Calculated properties

Formula & Symmetry & System & Method & Remark & Result \\
\hline
Pb$_{3}$ZnSTeSe$_{2}$ & Amm2, no. 38 & - & DFT (PBEsol) & doubtful: it relaxed to a cell whose proportions differ from the given one's by over 8% & heat of formation -0.41 eV atom⁻¹ \\
Ba2CdTeO6 & R-3 & +2.4% biaxial strain in the (0001) plane & DFT (r2SCAN) & - & elastic strain energy 10.79 meV per atom; average in-plane stress (tensile positive) 4.787 GPa \\
TiZrSnSe6 & R3 & - & rVV10 & - & heat of formation -0.84 eV atom⁻¹ \\
SnCdSe$_{2}$ & Pmmn, no. 59 & - & rVV10 & - & cell volume per atom 29.5 Å³ per atom \\
IrPTe & P213 & - & DFT-LDA & without LO-TO splitting & highest-frequency Γ mode without LO–TO splitting 386 cm⁻¹ \\
NbRuNiAl & I-4m2, no. 119 & at 4 GPa & DFT (PBEsol) & - & min. optical phonon freq. at Γ (imag. as negative) 162.6 cm⁻¹ \\
Pb$_{4}$S$_{2}$SeTe & P4mm, no. 99 & +4.5% uniaxial strain along [100], other dimensions held & hybrid DFT (HSE06) & - & calculated smallest direct gap 0.960 eV; elastic strain energy 14.15 meV per atom; longitudinal stress in uniaxial tension (+) or compression (−) 3.240 GPa \\
V3Mo2 & R-3m & -1.5% uniaxial strain along [0001] & WC & - & near-Fermi-level density of states (DOS, window half-width ≈ 0.2 eV) 0.915 states/eV per atom \\
Zr$_{2}$Al$_{3}$Ge & Pmm2, no. 25 & - & HSE12s & - & cell volume per atom 18.0 Å³ per atom \\
BaAgAuF6 & C2 & - & r²SCAN+D3(BJ)-ATM & - & min. optical phonon freq. at Γ (imag. as negative) 56.22 cm⁻¹ \\
Ag2Al3 & I4/mmm & on the lattice of Ru2Al3 & TM & - & near-Fermi-level density of states (DOS, window half-width ≈ 0.2 eV) 0.418 states/eV per atom \\
CdAl2O4 & P-42m & - & HSEsol & - & calculated smallest direct gap 4.092 eV \\